Computed values

With GGA-PBEsol, we obtain for CoIrTi₄ (space group P4/mmm, #123) (shear strain of +1.2% between the [100] and [001] directions) a density of states within about 0.2 eV of the Fermi level of 0.626 states/eV per atom, a spin polarisation near the Fermi level of 2.10 %, an energy relative to the unstrained cell of 0.580 meV/atom and a shear stress of 1.087 GPa. With M06-SX, we obtain for MgGa6Al (space group P4/mmm) (at 10 GPa) a density of states within about 0.2 eV of the Fermi level of 0.251 states/eV per atom. Calculations on GaCuPdLa (space group R3m, #160) with HISS+SOC yield a density of states within about 0.2 eV of the Fermi level of 0.591 states/eV per atom and a mean Fermi velocity of 5.489 10⁵ m/s. Calculations on GdScP2 (space group R-3m) with r²SCAN yield a density of states within about 0.2 eV of the Fermi level of 0.091 states/eV per atom, a spin polarisation near the Fermi level of 21.62 % and a largest spin moment on one atom of 6.791 μB. With HSE, we obtain for B11 AuTi (space group P4/nmm, #129) (under uniaxial strain of +1.6% in the [001] direction, other dimensions fixed) a density of states within about 0.2 eV of the Fermi level of 0.388 states/eV per atom and a mean Fermi velocity of 5.854 10⁵ m/s. Calculations on GaNi₅Se₂ (space group I4/mmm, #139) (ε_biax = -1% in the (001) plane) with DFT-LDA yield a density of states within about 0.2 eV of the Fermi level of 0.526 states/eV per atom. Calculations on CuGaTe2 (space group Pm) (-1.6% biaxial strain in the (001) plane) with DFT-LDA yield a density of states within about 0.2 eV of the Fermi level of 0.065 states/eV per atom. With GFN1-xTB (tight binding), we obtain for silicon (Si) (space group Pm-3m, #221) (ε_biax = +0.75% in the (001) plane) a density of states within about 0.2 eV of the Fermi level of 0.640 states/eV per atom, a mean Fermi velocity of 8.053 10⁵ m/s, an energy relative to the unstrained cell of 1.405 meV/atom and a mean in-plane stress, positive in tension of 1.728 GPa.